Calculated properties

Task: estimate the GFN1-xTB (tight binding) result for fluorite-type cobalt disilicide (biaxially strained by -3% in the (001) plane).
Answer: lowest Γ-point phonon frequency excluding acoustic modes (imaginary reported as negative) 271.1 cm^-1

Q: What does DFT (PBEsol) give for hexagonal rhenium trioxide [P6$_{3}$22] (biaxially strained by +3% in the (0001) plane)?
A: The lowest Γ-point phonon frequency excluding acoustic modes (imaginary reported as negative) is 206.8 cm^-1.

Task: estimate the PET-MAD-S 1.6 (machine-learned potential) result for rhombohedral YScGa$_{2}$N$_{4}$ [R3m].
Answer: lowest Γ-point phonon frequency excluding acoustic modes (imaginary reported as negative) -117.2 cm^-1

Task: estimate the MACE-MPA-0 (machine-learned potential) result for cubic AgZn$_{2}$Sn [F$\bar{4}$3m].
Answer: lowest Γ-point phonon frequency excluding acoustic modes (imaginary reported as negative) 66.66 cm^-1

Q: What does SevenNet-0 (machine-learned potential) give for tetragonal NdY$_{2}$O$_{4}$Cl [P4/mmm]?
A: The lowest Γ-point phonon frequency excluding acoustic modes (imaginary reported as negative) is -80.87 cm^-1.

Q: What does PET-OMat-S (machine-learned potential) give for rhombohedral InBAsSb [R3m]?
A: The lowest Γ-point phonon frequency excluding acoustic modes (imaginary reported as negative) is 24.56 cm^-1.

Q: What does DFT (PBEsol) give for cubic chromium dihydride [Fm$\bar{3}$m] (remark: not the ground state)?
A: The lowest Γ-point phonon frequency excluding acoustic modes (imaginary reported as negative) is 1179 cm^-1.

Task: estimate the PET-OMat-S (machine-learned potential) result for tetragonal Mn$_{5}$Pt$_{3}$Ni$_{2}$ [P4/mmm].
Answer: lowest Γ-point phonon frequency excluding acoustic modes (imaginary reported as negative) 48.84 cm^-1